Al-substituted Si3Ge (P-4m2, 3.12% of Ge atoms replaced, dopant density 3.8×10²⁰ cm⁻³) (ordered-alloy model, periodic arrangement of neutral dopant atoms, cell size and shape as in the undoped r2SCAN bulk) was studied in r²SCAN (remark: not checked against measurements), where its (E_VBM − E_F)_SOC − (E_VBM − E_F)_noSOC for the rigid-band pristine host with the same number of holes equals 0.036 eV. tantalum-doped SnO2 (space group P42/mnm) with 6.25% of the tin substituted (1.7×10²¹ dopant atoms/cm³) (neutral dopants on a regular lattice, r2SCAN cell of the dopant-free crystal) was studied in r²SCAN (remark: not checked against measurements), where its spin–orbit coupling (SOC) contribution to the Fermi level position above the conduction band bottom for rigid-band filling of the pure host to the same electron density equals -0.001 eV. F-43m 3C-SiC with 1.56% P occupancy of the Si site (7.6×10²⁰ cm⁻³) (neutral dopants on a regular lattice, r2SCAN cell of the dopant-free crystal) was studied in r²SCAN (remark: not checked against measurements), where its spin–orbit coupling (SOC) contribution to the Fermi level position above the conduction band bottom for rigid-band filling of the pure host to the same electron density equals 0.000 eV. In2O3 (Ia-3) with Cl on 4.17% of the O sites (1.9×10²¹ cm⁻³) (periodic array of neutral dopants, at the undoped r2SCAN lattice) was studied in r²SCAN (remark: not checked against measurements), where its spin–orbit coupling (SOC) contribution to the Fermi level position above the conduction band bottom for rigid-band filling of the pure host to the same electron density equals -0.002 eV. Within r²SCAN, ZnO (P63mc) with Ti on 6.25% of the Zn sites (2.6×10²¹ cm⁻³) (periodic array of neutral dopants, at the undoped r2SCAN lattice) (remark: not checked against measurements) is found to have a spin–orbit coupling (SOC) contribution to the Fermi level position above the conduction band bottom for rigid-band filling of the pure host to the same electron density of 0.000 eV. Within r²SCAN, Sb-substituted Si3Ge (P-4m2, 3.12% of Ge atoms replaced, dopant density 3.8×10²⁰ cm⁻³) (ordered-alloy model, periodic arrangement of neutral dopant atoms, cell size and shape as in the undoped r2SCAN bulk) (remark: not checked against measurements) is found to have a spin–orbit coupling (SOC) contribution to the Fermi level position above the conduction band bottom for rigid-band filling of the pure host to the same electron density of -0.001 eV. Si-doped GaAs (F-43m, 8.1×10²⁰ cm⁻³, 3.7% of Ga sites substituted) (neutral dopants on a regular lattice, r2SCAN cell of the dopant-free crystal) was studied in r²SCAN (remark: not checked against measurements), where its spin–orbit coupling (SOC) contribution to the Fermi level position above the conduction band bottom for rigid-band filling of the pure host to the same electron density equals -0.001 eV. β-Ga2O3:Ge (C2/m, [Ge] = 9.5×10²⁰ cm⁻³, on 2.5% of Ga sites) (periodic array of neutral dopants, site beside 4 O, at the undoped r2SCAN lattice, site symmetry m) was studied in r²SCAN (remark: not checked against measurements; another form is close in energy, and other methods may prefer it), where its spin–orbit coupling (SOC) contribution to the Fermi level position above the conduction band bottom for rigid-band filling of the pure host to the same electron density equals 0.000 eV. Within r²SCAN, SnO2:Sb (P42/mnm, 3.12% of Sn sites, [Sb] = 8.6×10²⁰ cm⁻³) (neutral dopants on a regular lattice, r2SCAN cell of the dopant-free crystal) (remark: not checked against measurements) is found to have a spin–orbit coupling (SOC) contribution to the Fermi level position above the conduction band bottom for rigid-band filling of the pure host to the same electron density of -0.001 eV. Mg-doped InAs (F-43m, 6.6×10²⁰ cm⁻³, 3.7% of In sites substituted) (periodic neutral dopants, pristine r2SCAN+rVV10 cell) was studied in r²SCAN (remark: not checked against measurements), where its (E_VBM − E_F)_SOC − (E_VBM − E_F)_noSOC for the rigid-band pristine host with the same number of holes equals 0.097 eV. boron-doped 4H-SiC (P6_3mc) containing 1.0×10²¹ cm⁻³ of substitutional B_C (2.08% of that sublattice) (periodic array of neutral dopants, site beside 4 Si (quasi-cubic), at the undoped r2SCAN lattice, site symmetry 3m) was studied in r²SCAN (remark: not checked against measurements; another form is close in energy, and other methods may prefer it), where its (E_VBM − E_F)_SOC − (E_VBM − E_F)_noSOC for the rigid-band pristine host with the same number of holes equals 0.004 eV. Within r²SCAN, β-Ga2O3:Zr (C2/m) with [Zr] = 1.6×10²¹ cm⁻³ (4.17% of the Ga sites) (periodic array of neutral dopants, site beside 6 O, at the undoped r2SCAN lattice, site symmetry m) (remark: not checked against measurements) is found to have a spin–orbit coupling (SOC) contribution to the Fermi level position above the conduction band bottom for rigid-band filling of the pure host to the same electron density of 0.000 eV. β-Ga2O3:W (C2/m, [W] = 9.5×10²⁰ cm⁻³, on 2.5% of Ga sites) (periodic array of neutral dopants, site beside 6 O, at the undoped r2SCAN lattice) was studied in r²SCAN (remark: not checked against measurements; dopant states pin the Fermi level, so the carrier count is an estimate), where its spin–orbit coupling (SOC) contribution to the Fermi level position above the conduction band bottom for rigid-band filling of the pure host to the same electron density equals 0.000 eV. zinc-blende SiC (3C, F-43m) with 3.7% Sb substitution on the C sublattice (1.8×10²¹ dopants/cm³) (neutral dopants on a regular lattice, r2SCAN cell of the dopant-free crystal) was studied in r²SCAN (remark: not checked against measurements), where its spin–orbit coupling (SOC) contribution to the Fermi level position above the conduction band bottom for rigid-band filling of the pure host to the same electron density equals 0.000 eV. Within r2SCAN on r2SCAN+rVV10 geometries, 2H-WSe2:Ta (P63/mmc, [Ta] = 3.2×10²⁰ cm⁻³, 2% of W sites) (charge-neutral periodic doped supercell of the layered bulk, at the pristine r2SCAN+rVV10 lattice parameters) (remark: not checked against measurements) is found to have a (E_VBM − E_F)_SOC − (E_VBM − E_F)_noSOC for the rigid-band pristine host with the same number of holes of -0.033 eV. Within r²SCAN, Si3Ge (P-4m2) with Sb on 12.5% of the Ge sites (1.5×10²¹ cm⁻³) (ordered alloy, periodic array of neutral dopants, at the undoped r2SCAN lattice) (remark: not checked against measurements) is found to have a spin–orbit coupling (SOC) contribution to the Fermi level position above the conduction band bottom for rigid-band filling of the pure host to the same electron density of 0.000 eV. Within r²SCAN, InP (F-43m) with S on 3.12% of the P sites (6.1×10²⁰ cm⁻³) (periodic array of neutral dopants, at the undoped r2SCAN+rVV10 lattice) (remark: not checked against measurements) is found to have a spin–orbit coupling (SOC) contribution to the Fermi level position above the conduction band bottom for rigid-band filling of the pure host to the same electron density of -0.003 eV. Within r²SCAN, SiGe (F-43m) with P on 0.926% of the Ge sites (2.2×10²⁰ cm⁻³) (ordered alloy, periodic array of neutral dopants, at the undoped r2SCAN lattice) (remark: not checked against measurements) is found to have a spin–orbit coupling (SOC) contribution to the Fermi level position above the conduction band bottom for rigid-band filling of the pure host to the same electron density of 0.001 eV. Within r²SCAN, β-Ga2O3:Ge (C2/m) with [Ge] = 1.6×10²¹ cm⁻³ (4.17% of the Ga sites) (periodic array of neutral dopants, site beside 4 O, at the undoped r2SCAN lattice, site symmetry m) (remark: not checked against measurements; another form is close in energy, and other methods may prefer it) is found to have a spin–orbit coupling (SOC) contribution to the Fermi level position above the conduction band bottom for rigid-band filling of the pure host to the same electron density of 0.000 eV. Within r²SCAN, F-43m 3C-SiC with 0.926% As occupancy of the C site (4.5×10²⁰ cm⁻³) (neutral dopants on a regular lattice, r2SCAN cell of the dopant-free crystal) (remark: not checked against measurements) is found to have a spin–orbit coupling (SOC) contribution to the Fermi level position above the conduction band bottom for rigid-band filling of the pure host to the same electron density of -0.001 eV. niobium-doped SnO2 (space group P42/mnm) with 6.25% of the tin substituted (1.7×10²¹ dopant atoms/cm³) (neutral dopants on a regular lattice, r2SCAN cell of the dopant-free crystal) was studied in r²SCAN (remark: not checked against measurements; dopant states pin the Fermi level, so the carrier count is an estimate), where its spin–orbit coupling (SOC) contribution to the Fermi level position above the conduction band bottom for rigid-band filling of the pure host to the same electron density equals -0.001 eV. Within r²SCAN, SiGe (F-43m) with P on 1.56% of the Ge sites (3.7×10²⁰ cm⁻³) (ordered alloy, periodic array of neutral dopants, at the undoped r2SCAN lattice) (remark: not checked against measurements) is found to have a spin–orbit coupling (SOC) contribution to the Fermi level position above the conduction band bottom for rigid-band filling of the pure host to the same electron density of 0.000 eV. Within r²SCAN, Fd-3m Si_(1−x)Bi_x with x = 1.56% (7.7×10²⁰ substitutional Bi atoms per cm³) (neutral dopants on a regular lattice, r2SCAN cell of the dopant-free crystal) (remark: not checked against measurements) is found to have a spin–orbit coupling (SOC) contribution to the Fermi level position above the conduction band bottom for rigid-band filling of the pure host to the same electron density of 0.000 eV. GaN in the P63mc structure containing 9.2×10²⁰ beryllium impurities per cubic centimeter on 2.08% of the gallium lattice positions (neutral dopants on a regular lattice, r2SCAN cell of the dopant-free crystal) was studied in r²SCAN (remark: not checked against measurements), where its (E_VBM − E_F)_SOC − (E_VBM − E_F)_noSOC for the rigid-band pristine host with the same number of holes equals 0.002 eV. Within r²SCAN, Si (Fd-3m) with Sb on 0.781% of the Si sites (3.9×10²⁰ cm⁻³) (periodic array of neutral dopants, at the undoped r2SCAN lattice) (remark: not checked against measurements) is found to have a spin–orbit coupling (SOC) contribution to the Fermi level position above the conduction band bottom for rigid-band filling of the pure host to the same electron density of 0.000 eV. Within r²SCAN, Be-doped InP (F-43m, 7.3×10²⁰ cm⁻³, 3.7% of In sites substituted) (periodic neutral dopants, pristine r2SCAN+rVV10 cell) (remark: not checked against measurements) is found to have a (E_VBM − E_F)_SOC − (E_VBM − E_F)_noSOC for the rigid-band pristine host with the same number of holes of 0.027 eV. Within r²SCAN, P-4m2 Si3Ge doped with 1.5×10²¹ cm⁻³ In (12.5% of the Ge sites) (ordered-alloy model, periodic arrangement of neutral dopant atoms, cell size and shape as in the undoped r2SCAN bulk) (remark: not checked against measurements) is found to have a (E_VBM − E_F)_SOC − (E_VBM − E_F)_noSOC for the rigid-band pristine host with the same number of holes of 0.037 eV. Within r²SCAN, Sb-doped SiGe (F-43m, 7.3×10²⁰ cm⁻³, 3.12% of Ge sites substituted) (ordered-alloy model, periodic arrangement of neutral dopant atoms, cell size and shape as in the undoped r2SCAN bulk) (remark: not checked against measurements) is found to have a spin–orbit coupling (SOC) contribution to the Fermi level position above the conduction band bottom for rigid-band filling of the pure host to the same electron density of 0.000 eV. F-43m 3C-SiC with 1.56% Al occupancy of the Si site (7.6×10²⁰ cm⁻³) (neutral dopants on a regular lattice, r2SCAN cell of the dopant-free crystal) was studied in r²SCAN (remark: not checked against measurements), where its (E_VBM − E_F)_SOC − (E_VBM − E_F)_noSOC for the rigid-band pristine host with the same number of holes equals 0.005 eV. zinc-blende SiC (3C, F-43m) with 6.25% Te substitution on the C sublattice (3.0×10²¹ dopants/cm³) (neutral dopants on a regular lattice, r2SCAN cell of the dopant-free crystal) was studied in r²SCAN (remark: not checked against measurements), where its spin–orbit coupling (SOC) contribution to the Fermi level position above the conduction band bottom for rigid-band filling of the pure host to the same electron density equals 0.000 eV. InAs (F-43m) at 6.25% Cd occupancy of the In site (1.1×10²¹ Cd atoms per cm³) (periodic neutral dopants, pristine r2SCAN+rVV10 cell) was studied in r²SCAN (remark: not checked against measurements), where its (E_VBM − E_F)_SOC − (E_VBM − E_F)_noSOC for the rigid-band pristine host with the same number of holes equals 0.102 eV. ZnO in the P63mc structure containing 8.8×10²⁰ hydrogen impurities per cubic centimeter on 2.08% of the oxygen lattice positions (ordered neutral dopants, r2SCAN lattice parameters of the pristine host, site symmetry 3m) was studied in r²SCAN (remark: not checked against measurements; another form is close in energy, and other methods may prefer it), where its spin–orbit coupling (SOC) contribution to the Fermi level position above the conduction band bottom for rigid-band filling of the pure host to the same electron density equals 0.000 eV.